Computed values

Formula & Space group & Functional & p-type doping limit relative to the valence band maximum [eV] & n-type Fermi-level limit below E$_{C}$ [eV] \\
\hline
NaLi4CuAs2 & R3m & the study of doping limits (r2SCAN, against HSE06's band edges) & -1.05 & 2.04 \\
trigonal Zn$_{26}$SnTe$_{27}$ & #156 & the study of doping limits (r2SCAN+rVV10, against HSE06's band edges) & -0.84 & 1.41 \\